Computed values

Compound & Space group & Case & Method & Remark & Directional harmonic mean hole mass ⟨1/m$_{h}$*⟩⁻¹ [m0] \\
\hline
HgN3 & P21/c & at 1 GPa & r2SCAN+D3(BJ) & doubtful & 0.694 \\